DFT results

Ru (P63/mmc), Mg-O pair (Mg on Ru's site and interstitial O), 96-site supercell, 1.79 Å apart, sharing no host neighbours, O beside 3 Ru by r²SCAN → change in the relaxation volume on pairing -1.9 Å³, largest displacement of a host atom 0.20 Å, Bader charge of Mg 1.54 e, shortest Mg-Ru distance 2.49 Å, displacement of Mg off the lattice site 0.35 Å, Bader charge of O -1.06 e
Mo (Im-3m), Mn-N pair (Mn on Mo's site and interstitial N), 108-site supercell, 2.16 Å apart, sharing 4 host neighbours, N beside 5 Mo by r²SCAN → change in the relaxation volume on pairing 0.4 Å³, largest displacement of a host atom 0.35 Å, Bader charge of Mn 0.43 e, shortest Mn-Mo distance 2.77 Å, displacement of Mn off the lattice site 0.08 Å, Bader charge of N -1.51 e
Cu (Fm-3m), pair of substitutional Ru and Ti atoms on the Cu sublattice, 4.40 Å pair in a 108-site cell, parent sites 4.37 Å apart, 2 host atoms common to both first shells by r²SCAN → change in the relaxation volume on pairing -0.1 Å³, largest displacement of a host atom 0.05 Å, Bader charge of Ru -0.25 e, shortest Ru-Cu distance 2.55 Å, displacement of Ru off the lattice site 0.01 Å, Bader charge of Ti 1.39 e
Co (Fm-3m), interstitial-interstitial H–O complex, 108-site supercell, H–O distance 4.31 Å, no shared host neighbors, H coordinated by 6 Co and O by 6 Co by r²SCAN → change in the relaxation volume on pairing 0.0 Å³, largest displacement of a host atom 0.18 Å, Bader charge of H -0.33 e, shortest H-Co distance 1.79 Å, Bader charge of O -1.16 e, shortest O-Co distance 1.92 Å
NiSi (nickel silicide) (Pnma), As_Si–As_Si defect pair, MnP-type structure, 96-site supercell, pair separation 2.80 Å, lattice-site separation 2.65 Å, 2 shared host neighbors by r²SCAN → change in the relaxation volume on pairing 0.3 Å³, largest displacement of a host atom 0.06 Å, Bader charge of As -0.09 e, shortest As-Ni distance 2.28 Å, displacement of As off the lattice site 0.08 Å
Nb (Im-3m), pair of substitutional tantalum (replacing niobium) and interstitial oxygen atoms, 2.04 Å pair in a 108-site cell, 4 host atoms common to both first shells, O–Nb coordination number 5 by r²SCAN → change in the relaxation volume on pairing 0.1 Å³, largest displacement of a host atom 0.40 Å, Bader charge of Ta 0.04 e, shortest Ta-Nb distance 2.74 Å, displacement of Ta off the lattice site 0.39 Å, Bader charge of O -1.38 e